First-principles data

* bare NiAl(110), Si atom (in C6H18N3Si; bonded to 3 N, and to Ni of the surface) of reacted SiH(NMe2)3 (split into C6H18N3Si (on Al and Ni) and H (on Ni)), coverage 1.08 per nm²: RPBE ΔSCF on r2SCAN+rVV10 geometries (remark: its lab check passed, but had no case like this; other products may be lower) binding energy Eb of the silicon 2p3/2 level with respect to the Fermi energy after calibration to one experimental line 100.99 eV